{"formula": "wurtzite GaN", "case": "vacancy-O pair (V_Ga–O_N), net magnetization 1 μB (q = -1), 0 μB (q = -2)", "xc": "DD-r2SCAN", "remark": "such values missed their lab check", "vertical emission energy if radiative (electron capture at charge -1) [eV]": 0.87, "vertical photoionization energy (electron release from charge -2) [eV]": 2.17, "vertical emission energy if radiative (hole capture at charge -2) [eV]": 1.52, "vertical photoionization energy (hole release from charge -1) [eV]": 2.82}
{"formula": "bixbyite In2O3", "sg": "Ia-3", "case": "F-vacancy pair (F_i–V_In), indium site having 6 oxygen neighbours, mean distance 2.19 Å, excess of spin-up over spin-down worth 2 μB at charge 0 and 1 μB at charge -1", "xc": "r2SCAN", "remark": "the same atoms are lower as another defect; one charge is never the lowest (negative U); the host also self-traps holes; such energies were too low in their lab check", "vertical emission energy if radiative (hole capture at charge -1) [eV]": 0.43}
{"formula": "ordered Hf0.5Zr0.5O2", "sg": "Pc", "case": "H-C pair (H_i–C_O), 2Hf+1Zr-coordinated O site (mean 2.11 Å), net spin polarization 1 μB in the 0 charge state and 0 μB in the -1 charge state, -1 state taken in its metastable configuration", "xc": "r2SCAN", "remark": "one charge is never the lowest (negative U); such energies were too low in their lab check", "vertical emission energy if radiative (electron capture at charge 0) [eV]": 1.31, "vertical photoionization energy (electron release from charge -1) [eV]": 3.41}
{"formula": "hexagonal La2O3", "sg": "P-3m1", "case": "C on La's site, net spin 0 μB at charge -1 and 1 μB at charge -2, in a metastable form at charge -1", "xc": "HSE06", "remark": "it has rearranged away from the named sites; one charge is never the lowest (negative U); the same atoms are lower as another defect; the host also self-traps holes; such energies were too low in their lab check", "vertical emission energy if radiative (hole capture at charge -2) [eV]": 3.04}
{"formula": "monoclinic HfO2", "case": "Nb-In pair (Nb_Hf–In_Hf), net magnetization 0 μB (q = 0), 1 μB (q = -1)", "xc": "r2SCAN", "remark": "the host also self-traps holes; such energies were too low in their lab check", "vertical emission energy if radiative (hole capture at charge -1) [eV]": 2.54, "vertical photoionization energy (hole release from charge 0) [eV]": 4.21}
{"formula": "beta-Si3N4", "case": "vacancy-Hf pair (V_N–Hf_Si), 3-fold Si-coordinated N site, mean distance 1.74 Å, total magnetic moment 0 μB for q = -1 and 1 μB for q = -2, metastable configuration for q = -1", "xc": "DD-r2SCAN", "remark": "such values missed their lab check", "vertical emission energy if radiative (electron capture at charge -1) [eV]": 1.14, "vertical photoionization energy (electron release from charge -2) [eV]": 2.49, "vertical emission energy if radiative (hole capture at charge -2) [eV]": 4.46, "vertical photoionization energy (hole release from charge -1) [eV]": 5.82}
{"formula": "c-Si", "case": "Ga-Al pair (Ga_Si–Al_Si), net magnetization 0 μB (q = 0), 1 μB (q = -1)", "xc": "HISS", "remark": "such values missed their lab check", "vertical emission energy if radiative (electron capture at charge 0) [eV]": 0.36, "vertical photoionization energy (electron release from charge -1) [eV]": 1.07, "vertical emission energy if radiative (hole capture at charge -1) [eV]": 0.35, "vertical photoionization energy (hole release from charge 0) [eV]": 1.05}
{"formula": "m-ZrO2", "case": "Tc on the Zr site (Tc_Zr), net magnetization 1 μB (q = -4), 0 μB (q = -5)", "xc": "r2SCAN", "remark": "one charge is never the lowest (negative U); the host also self-traps holes; such energies were too low in their lab check", "vertical emission energy if radiative (hole capture at charge -5) [eV]": 3.25}
{"formula": "low quartz (SiO2)", "case": "H-P pair (H_i–P_Si), spin magnetic moments of 1 and 0 μB in charge states -1 and -2, respectively, metastable in charge state -1", "xc": "HISS", "remark": "one charge is never the lowest (negative U); the pair isn't bound at some charges; such values missed their lab check", "vertical emission energy if radiative (electron capture at charge -1) [eV]": 1.37, "vertical photoionization energy (electron release from charge -2) [eV]": 5.06, "vertical emission energy if radiative (hole capture at charge -2) [eV]": 3.92, "vertical photoionization energy (hole release from charge -1) [eV]": 7.60}
{"formula": "monoclinic InGaZnO4", "sg": "P2/m", "case": "Li-F pair (Li_Zn–F_O), ordered cation arrangement, at the O site with 3 In and 1 Zn nearest neighbours, mean distance 2.12 Å, net magnetization 1 μB in charge state +1 and 0 μB in charge state 0, metastable structure in charge state +1", "xc": "HSE06", "remark": "such energies were too low in their lab check", "vertical emission energy if radiative (electron capture at charge +1) [eV]": 1.63, "vertical photoionization energy (hole release from charge +1) [eV]": 1.39}
{"formula": "3C-SiC", "sg": "F-43m", "case": "C vacancy (V_C), net magnetization 0 μB (q = +2), 1 μB (q = +1)", "xc": "HISS", "remark": "such values missed their lab check", "vertical emission energy if radiative (electron capture at charge +2) [eV]": 0.11, "vertical photoionization energy (electron release from charge +1) [eV]": 1.34, "vertical emission energy if radiative (hole capture at charge +1) [eV]": 1.42, "vertical photoionization energy (hole release from charge +2) [eV]": 2.65}
{"formula": "ceria (CeO2)", "sg": "Fm-3m", "case": "Sc on the Ce site (Sc_Ce), net magnetization 1 μB (q = 0), 0 μB (q = -1)", "xc": "r2SCAN", "remark": "such energies were too low in their lab check", "vertical emission energy if radiative (electron capture at charge 0) [eV]": 0.92, "vertical photoionization energy (hole release from charge 0) [eV]": 1.31}
{"formula": "rutile TiO2", "case": "Tc on the Ti site (Tc_Ti), net magnetization 3 μB (q = 0), 2 μB (q = -1)", "xc": "r2SCAN", "remark": "one charge would lose its carrier to a band; depends on the cell's size; the host also self-traps holes; such energies were too low in their lab check", "vertical emission energy if radiative (hole capture at charge -1) [eV]": 1.49}
{"formula": "theta-Al2O3", "case": "Mg on the Al site (Mg_Al), aluminum site having 6 oxygen neighbours, mean distance 1.93 Å, excess of spin-up over spin-down worth 2 μB at charge +1 and 1 μB at charge 0", "xc": "HISS", "remark": "such values missed their lab check", "vertical emission energy if radiative (electron capture at charge +1) [eV]": 5.42, "vertical photoionization energy (hole release from charge +1) [eV]": 2.42}
{"formula": "cubic diamond (C)", "case": "substitutional Ti impurity (Ti_C), net magnetization 0 μB (q = 0), 1 μB (q = -1)", "xc": "HSE06", "remark": "such energies were too low in their lab check", "vertical emission energy if radiative (electron capture at charge 0) [eV]": 0.37, "vertical photoionization energy (electron release from charge -1) [eV]": 1.24, "vertical emission energy if radiative (hole capture at charge -1) [eV]": 4.05, "vertical photoionization energy (hole release from charge 0) [eV]": 4.92}
{"formula": "monoclinic Ga2O3", "case": "Au on the Ga site (Au_Ga), gallium site having 6 oxygen neighbours, mean distance 2.00 Å, excess of spin-up over spin-down worth 0 μB at charge +2 and 1 μB at charge +1", "xc": "HSE06", "remark": "the host also self-traps holes; such energies were too low in their lab check", "vertical emission energy if radiative (hole capture at charge +1) [eV]": 0.11, "vertical photoionization energy (hole release from charge +2) [eV]": 2.70}
{"formula": "rock-salt MgO", "case": "N on the O site (N_O), net magnetization 1 μB (q = +4), 0 μB (q = +3)", "xc": "r2SCAN", "remark": "it has rearranged away from the named sites; the spin is unsure; an unsure charge correction; one charge would lose its carrier to a band; such energies were too low in their lab check", "vertical emission energy if radiative (electron capture at charge +4) [eV]": 4.72, "vertical photoionization energy (hole release from charge +4) [eV]": 0.97}
{"formula": "cubic CdTe", "case": "Au on the Cd site (Au_Cd), net magnetization 1 μB (q = 0), 0 μB (q = -1)", "xc": "DD-r2SCAN", "remark": "such values missed their lab check", "vertical emission energy if radiative (electron capture at charge 0) [eV]": 1.17, "vertical photoionization energy (electron release from charge -1) [eV]": 1.46, "vertical emission energy if radiative (hole capture at charge -1) [eV]": 0.34, "vertical photoionization energy (hole release from charge 0) [eV]": 0.63}
{"formula": "zinc-blende GaAs", "sg": "F-43m", "case": "H-O pair (H_i–O_As), net magnetization 0 μB (q = +2), 1 μB (q = +1)", "xc": "DD-r2SCAN", "remark": "one charge is never the lowest (negative U); such values missed their lab check", "vertical emission energy if radiative (electron capture at charge +2) [eV]": 0.30, "vertical photoionization energy (hole release from charge +2) [eV]": 1.04}
{"formula": "wurtzite ZnO", "sg": "P63mc", "case": "vacancy-Ga pair (V_Zn–Ga_Zn), net magnetization 2 μB (q = +1), 1 μB (q = 0)", "xc": "HSE06", "remark": "such energies were too low in their lab check", "vertical emission energy if radiative (electron capture at charge +1) [eV]": 1.35, "vertical photoionization energy (hole release from charge +1) [eV]": 1.19}
{"formula": "tungstenite (WS2)", "sg": "P63/mmc", "case": "S vacancy (V_S), net magnetization 0 μB (q = 0), 1 μB (q = -1)", "xc": "HISS", "remark": "such values missed their lab check", "vertical emission energy if radiative (electron capture at charge 0) [eV]": 0.50, "vertical photoionization energy (electron release from charge -1) [eV]": 0.72, "vertical emission energy if radiative (hole capture at charge -1) [eV]": 0.93, "vertical photoionization energy (hole release from charge 0) [eV]": 1.15}
{"formula": "c-BN", "case": "B vacancy (V_B), net magnetization 2 μB (q = -1), 1 μB (q = -2)", "xc": "r2SCAN", "remark": "such energies were too low in their lab check", "vertical emission energy if radiative (electron capture at charge -1) [eV]": 2.28, "vertical photoionization energy (electron release from charge -2) [eV]": 3.00, "vertical emission energy if radiative (hole capture at charge -2) [eV]": 1.99, "vertical photoionization energy (hole release from charge -1) [eV]": 2.72}
{"formula": "zinc-blende InP", "sg": "F-43m", "case": "Rh on the In site (Rh_In), net magnetization 0 μB (q = +2), 1 μB (q = +1)", "xc": "r2SCAN", "remark": "such energies were too low in their lab check", "vertical emission energy if radiative (electron capture at charge +2) [eV]": 0.81, "vertical photoionization energy (hole release from charge +2) [eV]": 0.22}
{"formula": "molybdenite (MoS2)", "sg": "P63/mmc", "case": "F on the S site (F_S), net magnetization 0 μB (q = +1), 1 μB (q = 0)", "xc": "HISS", "remark": "such values missed their lab check", "vertical emission energy if radiative (electron capture at charge +1) [eV]": 0.57, "vertical photoionization energy (electron release from charge 0) [eV]": 1.31, "vertical photoionization energy (hole release from charge +1) [eV]": 0.75}
{"formula": "ZrSiO4", "sg": "I41/amd", "case": "vacancy of Zr, net spin 1 μB at charge -3 and 0 μB at charge -4", "xc": "r2SCAN", "remark": "one charge is never the lowest (negative U); such energies were too low in their lab check", "vertical emission energy if radiative (electron capture at charge -3) [eV]": 3.20, "vertical photoionization energy (electron release from charge -4) [eV]": 4.56, "vertical emission energy if radiative (hole capture at charge -4) [eV]": 0.68, "vertical photoionization energy (hole release from charge -3) [eV]": 2.03}
{"formula": "romarchite (SnO)", "case": "O vacancy (V_O), net magnetization 1 μB (q = +1), 0 μB (q = 0)", "xc": "DD-r2SCAN", "remark": "one charge is never the lowest (negative U); such values missed their lab check", "vertical emission energy if radiative (electron capture at charge +1) [eV]": 0.22, "vertical photoionization energy (hole release from charge +1) [eV]": 0.84}
{"formula": "cubic GaP", "case": "Sb on the Ga site (Sb_Ga), net magnetization 1 μB (q = +1), 0 μB (q = 0)", "xc": "r2SCAN", "remark": "such energies were too low in their lab check", "vertical emission energy if radiative (electron capture at charge +1) [eV]": 0.54, "vertical photoionization energy (electron release from charge 0) [eV]": 1.00, "vertical emission energy if radiative (hole capture at charge 0) [eV]": 0.85, "vertical photoionization energy (hole release from charge +1) [eV]": 1.31}
{"formula": "hafnon (HfSiO4)", "case": "N on the O site (N_O), spin magnetic moments of 0 and 1 μB in charge states +5 and +4, respectively, metastable in charge state +4", "xc": "HISS", "remark": "it has rearranged away from the named sites; the same atoms are lower as another defect; an unsure charge correction; such values missed their lab check", "vertical emission energy if radiative (electron capture at charge +5) [eV]": 5.11, "vertical photoionization energy (hole release from charge +5) [eV]": 3.10}
{"formula": "wurtzite AlN", "case": "Pd on the Al site (Pd_Al), net magnetization 2 μB (q = +1), 3 μB (q = 0)", "xc": "HISS", "remark": "such values missed their lab check", "vertical emission energy if radiative (electron capture at charge +1) [eV]": 4.51, "vertical photoionization energy (electron release from charge 0) [eV]": 5.93, "vertical emission energy if radiative (hole capture at charge 0) [eV]": 0.68, "vertical photoionization energy (hole release from charge +1) [eV]": 2.11}